[DFT (r2SCAN)] YGe3 in Cmcm, (001) surface, 9.7 Å film: work function Φ = 4.09 eV